Simulation summary

Formula, Space group, experiment, Theory, Remark, Formation energy from the elements [eV/atom]
MgTiFe4, No. 216, -, HSE06, doubtful: it includes the strain energy of another functional's geometry, 0.0
In4P2AsSb, I-4, -, HSE06, -, -0.3
Sr3AsBr3, No. 221, -, r2SCAN+D3(BJ), -, -2.2
Al3N2P, No. 44, -, PET-OMat-S (machine-learned potential), -, -1.0
Hf2SnO6, No. 162, -, RPA@r2SCAN, -, -3.0
CdInSbTe, R3m, -, r2SCAN, -, -0.4
NbIr3Si4, R3, -, MACE-MPA-0 (machine-learned potential), -, -0.6
VInF3, No. 221, -, PBEsol, -, -2.1
Ca4BiS2I, No. 139, -, PET-OMat-S (machine-learned potential), -, -1.5
Ti3W5, No. 25, -, PBEsol, -, 0.0
PdNiGe2Si2, No. 166, -, SevenNet-0 (machine-learned potential), doubtful: it relaxed to a cell whose proportions differ from the given one's by over 8%, -0.3
Re2As3P5, No. 1, -, PBEsol, -, -0.2
Hf8Ga2SiGe, No. 89, -, BEEF-vdW, -, -0.5
Mg3ZnSe2Te2, No. 160, -, HSE06, -, -1.1
tin(II) selenide, No. 156, SnSe (Pnma): formation enthalpy -86.4 kJ/mol, mBEEF, doubtful: it includes the strain energy of another functional's geometry, -0.3
A15 V3Pb, -, -, PBEsol, -, 0.2
InAlGa2As4, Amm2, -, LDA, -, -0.3
Al5Ge, No. 65, -, r2SCAN, -, 0.1
Pd3AuZn4, P4/mmm, -, LDA, -, -0.5
InGa4N3As2, No. 160, -, PBEsol, -, -0.1
Rb6OTe2, No. 164, -, HSE06, doubtful: it includes the strain energy of another functional's geometry, -1.1
WAu5, No. 65, -, BLYP, doubtful: it includes the strain energy of another functional's geometry, 0.4
AlPS2Te2, No. 1, -, PBEsol, -, -0.3
Rb2PtSe2, No. 71, -, PBEsol, -, -0.9
PdSnS4, No. 12, -, RPA@r2SCAN, -, -0.5
Tl2PtIBr5, No. 107, -, SevenNet-0 (machine-learned potential), -, -0.7
SrCaNH, No. 160, -, HSE06, -, -0.7
Cu3Si2, No. 12, -, PET-OMAD-S (machine-learned potential), -, 0.0
Hf2Rh2AsP, No. 115, -, r2SCAN, -, -1.1
Mo2RuNi, No. 139, -, revTPSS, -, 0.0
Y3TeS2, P-3m1, -, HSE06, -, -2.0
SrAs2Se3S, No. 1, -, PBEsol, -, -0.6